HSE06 on r2SCAN geometries run on a-InGaZnO (In:Ga:Zn = 2:1:3), O atom (bonded to 4 Zn; 3.22 Å from the defect) at interstitial H (charge -1; as H on metal; nearest metals Zn at 1.7 Å, Zn at 1.9 Å, Zn at 2.5 Å, Zn at 2.8 Å and Zn at 3.1 Å) (remark: such values missed their lab check; a learned potential made the glass; usually not the lowest form at this charge; includes a lasting rearrangement of the glass) finished: C_Q(¹⁷O) = 3.13 MHz
HSE06 on r2SCAN geometries run on a-In-Zn-O (cation ratio In:Zn = 2:1), O atom (bonded to 3 In and 1 Zn at 1.99 to 2.29 Å), pristine, quenched model 8 (remark: such values missed their lab check; a learned potential made the glass) finished: C_Q(¹⁷O) = -1.99 MHz
r²SCAN run on a-InGaZnO (In:Ga:Zn = 3:2:1), O atom (bonded to 1 In and 2 Ga at 1.81 to 2.34 Å), pristine, quenched model 8 (remark: such values missed their lab check; a learned potential made the glass) finished: C_Q(¹⁷O) = 5.28 MHz, asymmetry η_Q of the quadrupole coupling tensor = 0.70
HSE06 on r2SCAN geometries run on amorphous Ga-Zn oxide (Ga:Zn = 1:1), O atom (bonded to 2 Ga and 1 Zn at 1.83 to 1.98 Å), defect-free, quenched sample 5 (remark: such values missed their lab check; a learned potential made the glass) finished: C_Q(¹⁷O) = 5.51 MHz
HSE06 on r2SCAN geometries run on a-In-Zn-O (cation ratio In:Zn = 1:1), O atom (bonded to 1 In and 2 Zn; to 2 In and 2 Zn without the defect; 3.12 Å from the defect) at an O vacancy holding one H (charge +1; as H on metal; the missing O was bonded to 1 In and 2 Zn; nearest metals Zn at 1.8 Å, Zn at 1.9 Å, In at 2.4 Å, In at 3.4 Å and Zn at 3.5 Å) (remark: such values missed their lab check; a learned potential made the glass) finished: C_Q(¹⁷O) = 4.79 MHz
HSE06 on r2SCAN geometries run on a-In-Ga-O (cation ratio In:Ga = 1:2), O atom (bonded to 1 In and 2 Ga; 3.69 Å from the defect) at an O vacancy holding two H (charge +2; as one H on metal and a hydroxyl; the missing O was bonded to 2 In and 1 Ga; nearest metals Ga at 1.9 Å, In at 2.3 Å, In at 2.4 Å, In at 3.4 Å and Ga at 3.5 Å) (remark: such values missed their lab check; a learned potential made the glass; includes a lasting rearrangement of the glass) finished: C_Q(¹⁷O) = 6.07 MHz
r²SCAN run on a-InGaZnO (In:Ga:Zn = 1:3:6), O atom (bonded to 2 Ga and 1 Zn at 1.82 to 2.10 Å), pristine, quenched model 5 (remark: such values missed their lab check; a learned potential made the glass) finished: C_Q(¹⁷O) = 6.15 MHz, asymmetry η_Q of the quadrupole coupling tensor = 0.19
r²SCAN run on a-InGaZnO (In:Ga:Zn = 5:1:6), O atom (bonded to 1 In and 3 Zn; 3.10 Å from the defect) at an O vacancy (charge 0; the missing O was bonded to 1 In and 2 Zn; nearest metals In at 1.3 Å, Zn at 1.7 Å, Zn at 2.7 Å, Zn at 2.8 Å and Zn at 3.2 Å) (remark: such values missed their lab check; a learned potential made the glass; includes a lasting rearrangement of the glass) finished: C_Q(¹⁷O) = -1.73 MHz, asymmetry η_Q of the quadrupole coupling tensor = 0.80